DFT results

* AsTeO4Br (#85): r2SCAN+rVV10 net magnetic moment μ 0.0 μ_B/atom
* AlCr2Ti2C3 MAX phase: GGA-PBEsol net magnetic moment μ 0.0 μ_B/atom